First-principles data

Calculations on the reaction OH* + BuSH → SBu* + H2O (BuSH = butanethiol) on methylated a-SiO$_{2}$ slab modeling SiOCH, bearing 2.8 Si-CH$_{3}$ groups and 1.4 OH groups per nm² (surface cell area 1.45 nm², p = 10 Pa) with transition-state theory on HSE06-D3(BJ)//r2SCAN+rVV10 (remark: r2SCAN+rVV10 missed its lab check on sticking probabilities; one patch of a glass that a learned potential made; the slab may have a lower form; with estimated vibrations) yield an Arrhenius activation energy for reaction from the adsorbed state (250 °C) of 1.72 eV, a log10(k/s⁻¹) from the adsorbed state at 250 °C of -5.1, a log k$_{b}$ (base 10, backward reaction, s⁻¹) at 250 °C of 3.4 and a log10 of the reactive sticking coefficient at 250 °C of -14.7.
With harmonic transition-state theory on optB88-vdW//rev-vdW-DF2, we obtain for CH$_{2}$CC(a) → CHCC(a) + H(a) on the Ru(10$\bar{1}$1) facet (remark: the same calculation in rev-vdW-DF2 missed its lab check on barriers) a log10 k$_{fwd}$ (s⁻¹) at 200 °C of 8.3, a log10 k$_{fwd}$ (s⁻¹) at 300 °C of 9.2, a log10 k$_{fwd}$ (s⁻¹) at 400 °C of 9.8 and a log10 of the site-normalized backward rate constant in s⁻¹ at unit coverages, 300 °C of 6.6.
With HSE06 (relaxed in HSE06), we obtain for interstitial Cl in a-InGaZnO$_{4}$ at a reduced density of 5.24 g/cm³ (averaged over sites, E$_{F}$ = CBM, ½Cl$_{2}$ reference) (remark: a learned potential made the glass; not checked against measurements) a charged-state formation energy (q = -1) of -1.41 eV.
With harmonic transition-state theory on RPBE//rev-vdW-DF2, we obtain for the dissociation of Al(N(CH$_{3}$)$_{2}$)F* into AlF* and N(CH$_{3}$)$_{2}$* on Al/Rh-terminated RhAl(110) a log10 k$_{fwd}$ (s⁻¹) at 200 °C of 4.4, a log10 k$_{fwd}$ (s⁻¹) at 300 °C of 5.8, a log10 k$_{fwd}$ (s⁻¹) at 400 °C of 6.8 and a log10 of the site-normalized backward rate constant in s⁻¹ at unit coverages, 300 °C of 10.5.
With scalar-relativistic PBE0, we obtain for an isolated neutral In–In atom pair (lowest-energy state found, zero impact parameter, as a function of c.m. collision energy) (remark: not checked against measurements) a distance of closest approach at 1000 eV of 0.721 Å and a distance of closest approach at 3000 eV of 0.521 Å.
With PBEsol (partly with r2SCAN force constants) + T-matrix and Boltzmann transport, we obtain for $\mathrm{N_{P}}$ in zinc-blende boron phosphide (F$\bar{4}$3m) (N$_{defect}$ = 1E+20 cm-3, zero defect charge) (remark: the same calculation in r2SCAN missed its lab check) a thermal conductivity (lattice part, 200 K) of 645 W/m-K, a thermal conductivity (lattice part, 400 K) of 263 W/m-K and a thermal conductivity (lattice part, 600 K) of 169 W/m-K.
With r2SCAN+rVV10//rev-vdW-DF2, we obtain for the surface reaction CH$_{3}$N(CH$_{3}$)CH$_{2}$C(CH$_{3}$)O_ads → CH$_{3}$CCH$_{2}$N(CH$_{3}$)CH$_{3}$_ads + O_ads on NiAl(110), Al/Ni termination (remark: the same calculation in rev-vdW-DF2 missed its lab check) a forward activation barrier from the adsorbed reactant of 0.58 eV and an energy of the activated complex relative to the reactant in the gas phase of -1.19 eV.
With DFT (PBEsol), we obtain for a single Au self-diffusion hop by the vacancy mechanism in AuAl (P2$_{1}$/m) (Au(2e, NN Al at 2.61 Å) → equivalent site, 2.96 Å hop, fractional displacement (0.38, -0.5, 0.04), cell angle β = 92°) (remark: not checked against measurements) a migration barrier of 0.93 eV.
Calculations on the aqueous cleavage of the Ge-S bond of Ge(OH)3-SGeH3 (a cluster model of sulfur-passivated germanium) by H2O2 (keeping its O-O bond) (3 extra explicit H2O, [etchant] = 1 M, associative alternative to the lowest pathway found) with ωB97M-V/C-PCM//B3LYP-D4 (remark: this method missed its lab check) yield a largest free energy barrier at 25 °C measured from the reactants or any preceding minimum of 110.0 kJ/mol.
With DD-PBE0 on HSE06 geometries, we obtain for $\mathrm{V_{P}}$ in cubic gallium(III) phosphide (charge -2, spin 1/2, about C2 symmetry, nucleus: Ga with 3 P at 2.41 to 2.57 Å and 1 Ga at 2.84 Å, with the most spin, mean of 2 alike) (remark: this charge is never the stable one; the isotropic part lacks core polarization) a ⁶⁹Ga isotropic hyperfine coupling of 1395 MHz and an anisotropic part (A∥ − a$_{iso}$)/2 of the ⁶⁹Ga hyperfine interaction of 19.7 MHz.
With RPBE at r2SCAN's lattice, we obtain for the $\mathrm{La_{Al}}$–$\mathrm{H_{i}}$ complex in sapphire (aluminium oxide) (charge -1, C1 symmetry, local vibrational mode: the 3rd highest of 3) a harmonic frequency calculated in the 80-atom host supercell with one k-point of 1185 1/cm.
Calculations on the band of the P-H stretch of PH2 bonded to Si (2 modes per cell) at the reacting site after the step PH3(g) → PH2* + H* (at the two atoms of one dimer (bare Si and bare Si)) on pristine Si(001)(2×1) (in-plane cell area of 2.4 nm²) with r2SCAN+rVV10 (remark: the product may have lower forms) yield an intensity-weighted ⟨ν̃_harm⟩ of 2355 1/cm, an anharmonicity-corrected wavenumber (Morse model) of 2262 1/cm and an ω$_{harm}$ (D in place of H) of 1692 1/cm.